Calculations on sodium tetrachloroiodate [C2/c] with r2SCAN+rVV10 yield a volume of 29.5 Å³ per atom. With DFT-HSE06, we obtain for Li2Zn(CO3)2 [R-3] a calculated band gap of 5.75 eV. Calculations on ZnS2O6·6H2O [P-1] with r2SCAN+rVV10 yield an electrons per atom (filled shells, O 2p) of 5.0 and a band centre from the valence band top (filled shells, O 2p) of -3.17 eV. With DFT-r2SCAN, we obtain for Co3Ni2Rh [Fddd] an electrons per atom (filled shells, Co 3d) of 7.7, a band centre from the Fermi level (filled shells, Co 3d) of -2.93 eV, an electrons per atom (filled shells, Ni 3d) of 8.8, a band centre from the Fermi level (filled shells, Ni 3d) of -2.24 eV, an electrons per atom (filled shells, Rh 4d) of 8.4 and a band centre from the Fermi level (filled shells, Rh 4d) of -3.29 eV. With DFT-r2SCAN, we obtain for YMgCo [Cmcm] a field gradient Vzz (Y) of 2.84 ×10²¹ V/m², a field gradient's asymmetry (Y) of 0.91, a field gradient Vzz (Mg) of -1.02 ×10²¹ V/m², a field gradient's asymmetry (Mg) of 0.11, a quadrupole coupling size (Mg) of 4.93 MHz and a highest NQR line (Mg) of 1.47 MHz. With GW (G0W0@r2SCAN), we obtain for manganous carbonate [P2/c] a calculated least direct gap of 6.41 eV, a calculated band gap with spin-orbit coupling of 6.28 eV, a quasiparticle weight at valence top of 0.75 and a quasiparticle weight at conduction bottom of 0.78. Calculations on Tl2RhW3O12 [C2/m] with DFT-HSE06 yield a sizes of the largest moments within atomic spheres (Rh) of 0.54 μB. With DFT-r2SCAN, we obtain for La3Pd2Zn9 [Immm] a reflectance (450 nm) of 58 %, a reflectance (550 nm) of 59 %, a reflectance (633 nm) of 63 % and a reflectance (650 nm) of 63 %.